{"formula": "otherwise H-passivated Si(001)-(2×1) surface", "case": "band of the antisymmetric deformation of SiH3 bonded to Ge (4 modes per cell) at the reacting site after the step Si2H6(g) → SiH3* + SiH3* (at neighbouring atoms of two dimers in one row (bare Ge and bare Ge)), slab model with a cell area of 2.4 nm²", "xc": "rev-vdW-DF2", "remark": "the product may have lower forms", "harmonic freq. (intensity-weighted avg.) [cm⁻¹]": 902}
{"formula": "corundum (aluminium oxide)", "case": "carbon-for-aluminum substitution (CAl), charge 0, C3 symmetry, local vibrational mode: the only one, 2-fold degenerate", "xc": "r²SCAN", "remark": "its lab check passed, but had no case like this", "harmonic vibrational frequency [cm⁻¹]": 1063, "harmonic frequency with ¹³C substituted for ¹²C at the defect C atom [cm⁻¹]": 1034}